Simulation summary

According to MACE-MPA-0+D3(BJ) (machine-learned potential), trigonal Mo3WS7Te [#156] (-2% biaxial strain in the (0001) plane) has an E_strained − E_unstrained of 15.04 meV atom⁻¹ and a mean in-plane normal stress in the tension-positive convention of -6.880 GPa.
According to DFT-PBEsol, cubic ZnCd3S4 [#215] (+3% shear strain between [001] and [110]) has an E_strained − E_unstrained of 1.958 meV atom⁻¹ and a stress in shear of 0.907 GPa.
At the PET-MAD-S 1.6 (machine-learned potential) level, orthorhombic Au3La2Sb [#25] (+0.5% biaxial strain in the (001) plane) shows an E_strained − E_unstrained of 0.321 meV atom⁻¹ and a mean in-plane normal stress in the tension-positive convention of 0.397 GPa.
According to SevenNet-l3i5 (machine-learned potential), trigonal Mg8S7Se [#156] (+1% uniaxial strain along [1-100], other dimensions held) has an E_strained − E_unstrained of 0.619 meV atom⁻¹ and a uniaxial stress σ (positive in tension) of 0.840 GPa.